Calculations on dissolved Co in NbC (Fm-3m) (rich limits set by the pure elements or spontaneous vacancies, ignoring other compounds) with r2SCAN meta-GGA (remark: this method missed its lab check; this route is in doubt) yield an equilibrium activation energy of diffusion by Nb vacancies, from its most stable site (Nb-rich) of 6.93 eV, an equilibrium activation energy of diffusion by C vacancies, from its most stable site (Nb-rich) of 2.84 eV, an equilibrium activation energy of diffusion by Nb vacancies, from its most stable site (C-rich) of 6.87 eV and an equilibrium activation energy of diffusion by C vacancies, from its most stable site (C-rich) of 3.03 eV.

Calculations on the (110) APB in SiC (#216) (after sliding sideways from the ideal structure, under 3% compressive strain along the plane's normal, counting the work against that constant stress, repeated every 28 Å) with HSE06 on r²SCAN geometries (remark: not checked against measurements; a shift away from the gap comes only from the repetition; not converged with the faults' spacing) yield a calculated band gap narrowing of 0.803 eV, a valence band edge relative to the perfect crystal's of 0.843 eV and a conduction band edge relative to the perfect crystal's of 0.039 eV.

With RPBE//rev-vdW-DF2, we obtain for SiCl2SiCl3/MoSi2(110) (tetragonal phase, Mo/Si-terminated) (remark: the same calculation in rev-vdW-DF2 missed its lab check) a formation energy (against HCl(g), SiH4(g) and H2(g)) of -4.07 eV.

Calculations on Mo_3/ML-WS2 (ML = monolayer) (unreacted with the surface) with DFT (PBEsol) (remark: the same calculation in r2SCAN+rVV10 missed its lab check; the flat form isn't level) yield an energy of the heaped or upright form less the flat-lying form of 0.10 eV.

With HSE06 hybrid DFT, we obtain for Ti on Hf's site next to a vacancy of O in HfO2 (Pca21) (in its lowest form at each charge) (remark: not checked against measurements) a relaxation volume (charge +1, Fermi level at the valence band top) of -2.6 Å³ and a relaxation volume (charge +1, Fermi level at the conduction band bottom) of -1.2 Å³.

With unimolecular rate theory on r²SCAN-D4//PBE0-D3(BJ), we obtain for gaseous Al(CH3CH(CH2)CH3)I2 (10 Pa in 100 Pa of N2) (remark: the same calculation in ωB97M-V missed its lab check on main-group rates) a log10 of the total one-step unimolecular decomposition rate in s⁻¹ (100 °C) of -1.2, a log10 of the total one-step unimolecular decomposition rate in s⁻¹ (200 °C) of 1.7, a log10 of the total one-step unimolecular decomposition rate in s⁻¹ (300 °C) of 3.6, a log10 of the total one-step unimolecular decomposition rate in s⁻¹ (400 °C) of 4.9 and a temperature at which the total one-step unimolecular decomposition rate reaches 0.01 s⁻¹ of 80 °C.

With r²SCAN+rVV10, we obtain for wurtzite GaN with Gd on 16.7% of the cation sites ((0001) film at +2% biaxial strain, one quasi-random Ga40Gd8N48 cell) a density of 6.456 g/cm³, an effective polar phonon frequency (perpendicular to c) of 486 cm-1 and an effective polar phonon frequency (along c) of 437 cm-1.

Calculations on an MFM capacitor at V = 0 (film: Pca21 HfO2 (001), both electrodes: Pd (111)) (8 cation planes thick, fcc Pd strained to fit the film, abrupt single-domain model, polarization counted from cubic fluorite, at the interface that the polarization points toward) with r²SCAN+rVV10 (remark: not checked against measurements; the electrode is strained by up to 5.3%; an electrode reconstructed) yield a distance from the film's outermost cations to the electrode's first plane of 2.40 Å, a buckling of the electrode's first plane of 0.05 Å, a Bader charge of the nearer half of the electrode of -2.30 e/nm², a mean Bader charge of the film's outermost O of -1.21 e and a greatest height of the film's O beyond its outermost cations of 0.26 Å.

Calculations on the Fe_Si defect in TiSi2 (#70) (rich limits set by the pure elements or spontaneous vacancies, ignoring other compounds) with optB86b-vdW on r²SCAN geometries (remark: not checked against measurements) yield a solution energy (Ti-rich, Fe from bulk Fe) of 0.65 eV and a solution energy (Si-rich, Fe from bulk Fe) of 1.48 eV.

Calculations on the Nb_Zr defect in Pb2ZrTiO6 (#160) (in the growth that favours it most, with chemical potentials relative to the elements of -4.46 eV for Nb and -6.26 eV for Zr) with r²SCAN with HSE06 band edges (remark: not checked against measurements) yield a formation energy with Fermi level at valence band top (charge +1) of -2.43 eV, a formation energy with Fermi level at valence band top (charge 0) of 0.91 eV, a formation energy with Fermi level at valence band top (charge -1) of 4.27 eV and a formation energy with Fermi level in mid gap of -0.49 eV.

Calculations on the gas-phase dissociative ionization e⁻ + GeBrI2 → GeBrI + I⁺ + 2 e⁻ with ωB97M-V//ωB97X-D3(BJ) (remark: not checked against measurements) yield a thermochemical threshold energy at 0 K of 11.19 eV.

With HSE06 on r²SCAN geometries (VASP), we obtain for In substituting for Ga at the (110) antiphase boundary in GaSb (#216) (charge 0) (remark: not checked against measurements) a segregation energy (on the site nearest the fault plane, negative if bound) of 0.069 eV and a segregation energy (on the lowest site near the fault, negative if bound) of -0.004 eV.

With r²SCAN+rVV10, we obtain for an isolated Ru atom adsorbed on the clean α-Al2O3(0001) surface (remark: this method missed its lab check on metal adatoms; functionals disagree on its spin) an adsorption energy from the free atom (negative if bound) of -1.844 eV.

Calculations on GaMe3 adsorbed on bare monoclinic ZrO2(-111) (coverage 0.75 per nm², intact) with RPBE-D3//r²SCAN+rVV10 (remark: not checked against measurements) yield an adsorption energy (negative if bound) of -1.09 eV.

Calculations on NH(ads) + O(ads) → OH(ads) + N(ads) on Al-terminated RuAl(100) with harmonic transition-state theory on rev-vdW-DF2 (remark: this method missed its lab check on barriers) yield a log10 of the backward rate constant in s⁻¹ (300 °C, per site at unit coverages) of 9.2.

Calculations on tetragonal HfO2:Sc,Nb (P42/nmc, 6.25% Sc and 6.25% Nb relative to all cations) (stress-free, one quasi-random Hf28Sc2Nb2O64 cell) with DFT-LDA (remark: the same calculation in r2SCAN+rVV10 missed its lab check) yield an energy relative to the polar Pca21 phase of 64.7 meV per formula unit.